Computed values

Er-doped, O-deficient tetragonal HfO2 (P42/nmc) with Er on 6.25% of cation sites and compensating vacancies on 1.56% of O sites, stress-free, one quasi-random Hf30Er2O63 cell; r²SCAN (remark: not checked against measurements; the tetragonal cell is distorted, and is tetragonal only on average); average high-frequency dielectric constant ε∞ 4.66
monoclinic P21/c Hf0.5Zr0.5O2 with 12.5% cation-site Er doping and 3.12% of O sites vacant for charge compensation, stress-free, one quasi-random Hf14Zr14Er4O62 cell; r²SCAN+rVV10 (remark: not checked against measurements); average high-frequency dielectric constant ε∞ 4.59
(La,Sc):HfO2, tetragonal P42/nmc, 3.12% La plus 3.12% Sc cation-site substitution with compensating vacancies on 1.56% of O sites, stress-free, one quasi-random Hf30LaScO63 cell; GGA-PBEsol (remark: not checked against measurements; the tetragonal cell is distorted, and is tetragonal only on average); average high-frequency dielectric constant ε∞ 5.14
polar orthorhombic (Pca21) Hf0.5Zr0.5O2 with Yb on 6.25% of the cation sites and compensating vacancies on 1.56% of the O sites, stress-free, one quasi-random Hf15Zr15Yb2O63 cell; r²SCAN (remark: not checked against measurements); average high-frequency dielectric constant ε∞ 4.80
monoclinic (P21/c) HfO2 with Bi on 12.5% of the cation sites and compensating vacancies on 3.12% of the O sites, stress-free, one quasi-random Hf28Bi4O62 cell; DFT-LDA (remark: not checked against measurements); average high-frequency dielectric constant ε∞ 5.15
monoclinic HfO2, space group P21/c, with Ti substituted on 6.25% of the cation sublattice, stress-free, one quasi-random Hf30Ti2O64 cell; GGA-PBEsol (remark: not checked against measurements); average high-frequency dielectric constant ε∞ 5.09
ZrO2 in the polar orthorhombic Pca2_1 structure with Y replacing 12.5% and Ce replacing 6.25% of the cations, charge-balanced by vacancies on 3.12% of the O sites, stress-free, one quasi-random Zr26Y4Ce2O62 cell; r²SCAN (remark: not checked against measurements; the polar phase is strongly distorted); average high-frequency dielectric constant ε∞ 4.99
Sc- and Nb-codoped o-ZrO2 (Pca2₁), Sc at 3.12% and Nb at 3.12% of the cation sublattice, stress-free, one quasi-random Zr30ScNbO64 cell; r²SCAN+rVV10 (remark: not checked against measurements); average high-frequency dielectric constant ε∞ 5.10
Sc- and Ta-codoped o-HfO2 (Pca2₁), Sc at 12.5% and Ta at 12.5% of the cation sublattice, stress-free, one quasi-random Hf24Sc4Ta4O64 cell; r²SCAN+rVV10 (remark: not checked against measurements); average high-frequency dielectric constant ε∞ 4.86
aluminum and tantalum co-doped tetragonal-phase Hf0.5Zr0.5O2 (P42/nmc), at 6.25% and 6.25% of cation sites, respectively, clamped to the polar phase's (001) plane at -2% biaxial strain, in its own lowest orientation, one quasi-random Hf14Zr14Al2Ta2O64 cell; r²SCAN (remark: not checked against measurements; the tetragonal cell is distorted, and is tetragonal only on average); average high-frequency dielectric constant ε∞ 4.76
monoclinic (P21/c) Hf0.5Zr0.5O2 with Al on 12.5% of the cation sites, Ge on 6.25% of the cation sites and compensating vacancies on 3.12% of the O sites, stress-free, one quasi-random Hf13Zr13Al4Ge2O62 cell; GGA-PBEsol (remark: not checked against measurements); average high-frequency dielectric constant ε∞ 4.84
6.25% Ce-substituted monoclinic HfO2, P21/c, with dopant layers occupying successive neighbouring cation planes perpendicular to c of the polar phase, stress-free, Hf30Ce2O64 cell; GGA-PBEsol (remark: not checked against measurements); average high-frequency dielectric constant ε∞ 5.11